r2SCAN+D3(BJ) predicts that a neutral La-on-Sc antisite in LaSc2Zn (P4/mmm) (32-atom cell) has a DOS near EF (about ±0.4 eV) of 1.067 states/eV per atom. r2SCAN predicts that tetragonal BaLaTi₂N₅ (P4/mmm, No. 123) has a DOS near EF (about ±0.4 eV) of 0.487 states/eV per atom. MS-B86bl gives a neutral Fe vacancy defect (Vac_Fe) (site 1 of 4) in cubic MnFe₁₅ (Pm3̄m, No. 221) (supercell of 32 atoms) a DOS near EF (about ±0.4 eV) of 1.021 states/eV per atom, a spin polarization ratio near the Fermi energy of 2.30 %, a net magnetic moment of the simulation cell (spin only) of 75.24 μB and a maximum spin magnetic moment on a single atom of 3.115 μB. r2SCAN predicts that tetragonal SrMnSi (P4/nmm, No. 129) has a DOS near EF (about ±0.4 eV) of 0.628 states/eV per atom, a spin polarization ratio near the Fermi energy of -17.25 %, a stiffness matrix element C11 of 6.84 GPa, a stiffness matrix element C12 of -67.54 GPa, a stiffness matrix element C13 of 20.13 GPa and a stiffness matrix element C33 of 39.25 GPa. HSE06 predicts that a neutral Ir-on-Y antisite (Ir_Y) (next to 2 Fe, 10 Ga, 3 Ir and 2 Y) in orthorhombic Y₂FeIrGa₄ (Amm2, No. 38) (supercell of 32 atoms) (remark: not the ground state) has a DOS near EF (about ±0.4 eV) of 0.320 states/eV per atom, a spin polarization ratio near the Fermi energy of 1.59 %, a net magnetic moment of the simulation cell (spin only) of 11.15 μB and a maximum spin magnetic moment on a single atom of 3.134 μB. r2SCAN+SOC predicts that orthorhombic RhCu₅ (Cmmm, No. 65) has a DOS near EF (about ±0.4 eV) of 0.513 states/eV per atom. r2SCAN gives neutral B at an interstitial site (Bᵢ) in cubic CaLaAuGe (F4̄3m, No. 216) (supercell of 32 atoms) a DOS near EF (about ±0.4 eV) of 0.349 states/eV per atom. HISS predicts that a neutral Zn vacancy defect (Vac_Zn) in tetragonal La₂ZnO₂ (I4/mmm, No. 139) (supercell of 25 atoms) has a DOS near EF (about ±0.4 eV) of 0.376 states/eV per atom. r2SCAN+rVV10 predicts that a neutral Pd-on-Sn antisite (Pd_Sn) (6-fold site) in trigonal PdAu₃In₃Sn₃ (P3m1, No. 156) (supercell of 30 atoms) (remark: doubtful) has a DOS near EF (about ±0.4 eV) of 0.357 states/eV per atom. r2SCAN+SOC predicts that a neutral La vacancy defect (Vac_La) in tetragonal LaPd₄Ag₂ (I4/mmm, No. 139) (supercell of 28 atoms) (remark: doubtful: the average over energy may be far from the value at the Fermi level itself, and can even change the other way) has a DOS near EF (about ±0.4 eV) of 0.427 states/eV per atom. HSE06 predicts that cubic MgPtNiAl (F4̄3m, No. 216) has a DOS near EF (about ±0.4 eV) of 0.402 states/eV per atom. r2SCAN predicts that a neutral Sr vacancy defect (Vac_Sr) in tetragonal Sr₂Pt₃PdAl₄ (P4̄m2, No. 115) (supercell of 30 atoms) has a DOS near EF (about ±0.4 eV) of 0.437 states/eV per atom. PBEsol gives a neutral Rh vacancy in Mg2RhSi (P63/mmc) (32-atom cell) a DOS near EF (about ±0.4 eV) of 0.235 states/eV per atom. r2SCAN predicts that orthorhombic Ni₇SiAl₈ (Cmmm, No. 65) (middle dopant pair) has a DOS near EF (about ±0.4 eV) of 0.315 states/eV per atom and a defect–defect interaction energy (negative if attractive) of 0.354 eV. LDA predicts that rhombohedral Sn₃S₂SeTe₃ (R3, No. 146) has a DOS near EF (about ±0.4 eV) of 0.347 states/eV per atom. r2SCAN gives tetragonal Pt₂Pd₉Cu (P4/mmm, No. 123) a DOS near EF (about ±0.4 eV) of 1.457 states/eV per atom. r2SCAN gives Sr3Nb2O7 (I4/mmm) a DOS near EF (about ±0.4 eV) of 0.230 states/eV per atom. HSE06 predicts that monoclinic Zr₃Pd₄Ge₂Si₂ (C2/m, No. 12) has a DOS near EF (about ±0.4 eV) of 0.252 states/eV per atom. r2SCAN gives P on the Te site (P_Te) in cubic Ir₂AuTe₄ (Fd3̄m, No. 227) (1 in every 32 substituted) a DOS near EF (about ±0.4 eV) of 0.373 states/eV per atom. HSE06 gives P on the O site (P_O) in tetragonal copper(II) oxide (CuO) (P4₂/mmc, No. 131) (5% P substitution) a DOS near EF (about ±0.4 eV) of 0.322 states/eV per atom. GFN1-xTB (tight binding) gives Pt on the Ti site (Pt_Ti) (site 2 of 2) in rhombohedral Ti₃NiS₆ (R3̄, No. 148) (16.7% Pt substitution) a DOS near EF (about ±0.4 eV) of 1.710 states/eV per atom. vdW-DF gives neutral interstitial La (Laᵢ) in tetragonal BaLaBi (I4/mmm, No. 139) (supercell of 30 atoms) a DOS near EF (about ±0.4 eV) of 1.034 states/eV per atom. PBEsol predicts that monoclinic V₂Al₃ (C2/m, No. 12) has a DOS near EF (about ±0.4 eV) of 0.506 states/eV per atom. vdW-DF2 predicts that a neutral Sc vacancy defect (Vac_Sc) (next to 1 As and 5 Te) in monoclinic Sc₃AsTe₃ (P2₁/m, No. 11) (supercell of 28 atoms) has a DOS near EF (about ±0.4 eV) of 0.371 states/eV per atom.